Calculated properties

DFT-r2SCAN predicts that Sc2NiAg [P4/mmm] has a cell parameter a of 3.213 angstrom, a unit-cell parameter c of 6.874 angstrom, a crystallographic density Dx of 6.002 g/cc, an average nearest-neighbour interatomic distance of 2.795 angstrom and a shortest interatomic contact of 2.736 angstrom.